Simulation summary

Calculations on Si substituting for Hf adjacent to La substituting for Hf in HfZrO₄ (HZO) (Pc, no. 7) (polar orthorhombic phase, Hf and Zr in alternate (001) planes, charge 0, spin 1/2, about C1 symmetry, nucleus: Si with 4 O at 1.66 to 1.69 Å, part of the defect, 3.0 Å from the atom with the most spin) with DFT-HSE06 (remark: a lower, rearranged state exists; the isotropic part lacks core polarization) yield a smallest-magnitude principal value of the ²⁹Si hyperfine tensor of 11.5 MHz, a middle principal silicon-29 HFC value by magnitude of 12.4 MHz and a largest-magnitude principal value of the ²⁹Si hyperfine tensor of 13.0 MHz. Calculations on Bi substituting for Hf in zircon-type hafnium silicate (charge 0, spin 1/2, about D2d symmetry, nucleus: Si with 4 O at 1.62 to 1.63 Å, 3.03 Å from the atom with the most spin, mean of 2 alike) with DFT-HSE06 (remark: the isotropic part lacks core polarization) yield a smallest-magnitude principal value of the ²⁹Si hyperfine tensor of 4.18 MHz, a middle principal silicon-29 HFC value by magnitude of 5.72 MHz and a largest-magnitude principal value of the ²⁹Si hyperfine tensor of 5.89 MHz. With DFT-HSE06, we obtain for Si on the N site adjacent to B substituting for Si in beta-silicon nitride (P6₃/m, no. 176) (charge +1, spin 1/2, on the N site with 3 Si at a mean 1.73 Å, about C1 symmetry, nucleus: Si with 3 N at 1.70 to 1.73 Å and 1 Si at 2.21 Å, 2.21 Å from the atom with the most spin) (remark: the isotropic part lacks core polarization) a smallest-magnitude principal value of the ²⁹Si hyperfine tensor of -22.6 MHz, a middle principal silicon-29 HFC value by magnitude of -22.8 MHz and a largest-magnitude principal value of the ²⁹Si hyperfine tensor of -33.5 MHz. With DFT-HSE06, we obtain for C on the Si site adjacent to C on the Si site in 4H-silicon carbide (4H polytype, charge +1, spin 1/2, on the quasi-cubic site of Si and the quasi-cubic site of Si, about C1 symmetry, nucleus: Si with 4 C at 1.87 to 1.90 Å, 1.9 Å from the atom with the most spin) (remark: the isotropic part lacks core polarization) a smallest-magnitude principal value of the ²⁹Si hyperfine tensor of 33.4 MHz, a middle principal silicon-29 HFC value by magnitude of 33.6 MHz and a largest-magnitude principal value of the ²⁹Si hyperfine tensor of 36.1 MHz. Calculations on the vanadium interstitial in zinc-blende SiGe (F-43m, no. 216) (an ordered alloy, charge +1, spin 2, about Td symmetry, nucleus: Si with 4 Ge at 2.38 to 2.46 Å and 1 V at 2.51 Å, 2.51 Å from the atom with the most spin, mean of 4 alike) with DFT-HSE06 (remark: the ground state is unsure; a mean over unlike nuclei or directions; the isotropic part lacks core polarization) yield a smallest-magnitude principal value of the ²⁹Si hyperfine tensor of 11.5 MHz, a middle principal silicon-29 HFC value by magnitude of 11.5 MHz and a largest-magnitude principal value of the ²⁹Si hyperfine tensor of 12.0 MHz. With DFT-HSE06, we obtain for Cl on a lattice site in Si (silicon) (charge 0, spin 1/2, about C1 symmetry, nucleus: Si with 3 Si at 2.30 to 2.31 Å, 4.35 Å from the atom with the most spin) (remark: may be spin-contaminated; rough, as it's sensitive to the k-mesh; the isotropic part lacks core polarization) a smallest-magnitude principal value of the ²⁹Si hyperfine tensor of -123 MHz, a middle principal silicon-29 HFC value by magnitude of -124 MHz and a largest-magnitude principal value of the ²⁹Si hyperfine tensor of -282 MHz. With DFT-HSE06, we obtain for Sn substituting for Si adjacent to Hf substituting for Si in alpha-quartz silica (P3₂21, no. 154) (charge -1, spin 1/2, about C1 symmetry, nucleus: Si with 4 O at 1.59 to 1.64 Å, 3.03 Å from the atom with the most spin) (remark: a lower, rearranged state exists; the isotropic part lacks core polarization) a smallest-magnitude principal value of the ²⁹Si hyperfine tensor of 6.60 MHz, a middle principal silicon-29 HFC value by magnitude of 7.82 MHz and a largest-magnitude principal value of the ²⁹Si hyperfine tensor of 8.42 MHz. Calculations on vanadium substituting for Si in sinoite (disilicon dinitride oxide) (charge 0, spin 1/2, about C1 symmetry, nucleus: Si with 1 O at 1.62 Å and 3 N at 1.72 Å, 3.03 Å from the atom with the most spin, mean of 2 alike) with DFT-HSE06 (remark: the isotropic part lacks core polarization) yield a smallest-magnitude principal value of the ²⁹Si hyperfine tensor of -25.8 MHz, a middle principal silicon-29 HFC value by magnitude of -26.2 MHz and a largest-magnitude principal value of the ²⁹Si hyperfine tensor of -31.7 MHz. Calculations on Y substituting for Zr adjacent to P substituting for Si in ZrSiO₄ (zirconium silicate) (I4₁/amd, no. 141) (charge +1, spin 1/2, about Cs symmetry, nucleus: Si with 4 O at 1.59 to 1.69 Å, 1.69 Å from the atom with the most spin) with DFT-HSE06 (remark: the isotropic part lacks core polarization) yield a smallest-magnitude principal value of the ²⁹Si hyperfine tensor of 25.8 MHz, a middle principal silicon-29 HFC value by magnitude of 27.8 MHz and a largest-magnitude principal value of the ²⁹Si hyperfine tensor of 29.9 MHz. Calculations on N on As's site next to Si on Ga's site in zinc-blende GaAs (F-43m) (charge 0, spin 1/2, about Cs symmetry, nucleus: Si with 1 N at 1.83 Å and 3 As at 2.45 to 2.46 Å, part of the defect and with the most spin) with DFT-HSE06 (remark: this charge is never the stable one; probably depends on the cell's size; the isotropic part lacks core polarization) yield a smallest-magnitude principal value of the ²⁹Si hyperfine tensor of -332 MHz, a middle principal silicon-29 HFC value by magnitude of -333 MHz and a largest-magnitude principal value of the ²⁹Si hyperfine tensor of -338 MHz.